DFT results

According to r²SCAN, RuSi (Pm-3m, cubic) (pulled along [111] under a steady isostatic pressure of 8 GPa, otherwise free to deform, stress and strain zeroed after pressurization) (remark: not checked against measurements; approximate; only a few wavevectors were tested) has a soft-phonon-limited theoretical strength (true stress) of 18.2 GPa and a tensile engineering strain at first instability of 8.8 %.
According to r²SCAN, TaN (P-62m, hexagonal) (ε-phase, shear system (01-10)[0001], fully relaxed except for the applied shear stress) (remark: not checked against measurements; approximate; only a few wavevectors were tested) has a σ_true at first loss of stability (elastic instability) of 28.8 GPa and a γ_eng at first instability of 17.7 %.
According to r²SCAN, Al2Pt (Fm-3m, cubic) (CaF2-type lattice, uniaxial strain perpendicular to (110), no lateral (Poisson) relaxation) (remark: not checked against measurements; approximate; only a few wavevectors were tested) has a soft-phonon-limited theoretical strength (true stress) of 23.8 GPa and a tensile engineering strain at first instability of 16.2 %.
At the r²SCAN level, Ru (Fm-3m, cubic) (compressive loading in the [111] direction, uniaxial stress state) (remark: not checked against measurements; approximate; only a few wavevectors were tested) shows a soft-phonon-limited theoretical strength (true stress) of 37.5 GPa and an engineering compression strain at which the crystal first becomes unstable of 5.2 %.
According to r²SCAN, NbC (Fm-3m, cubic) (under [110] uniaxial tensile stress) (remark: not checked against measurements; approximate; only a few wavevectors were tested) has a soft-phonon-limited theoretical strength (true stress) of 32.9 GPa and a tensile engineering strain at first instability of 8.5 %.
At the r²SCAN level, HfSi2 (Cmcm) (C49 structure, axes c < a < b, in shear on (100) along [001], other stresses relaxed) (remark: not checked against measurements; approximate; only a few wavevectors were tested) shows a σ_true at first loss of stability (elastic instability) of 12.4 GPa and a γ_eng at first instability of 10.6 %.
According to r²SCAN, Mo3Si (Pm-3n) (Cr3Si-type structure, in tension along [100], other stresses relaxed) (remark: not checked against measurements; approximate; only a few wavevectors were tested) has a soft-phonon-limited theoretical strength (true stress) of 37.2 GPa and a tensile engineering strain at first instability of 17.9 %.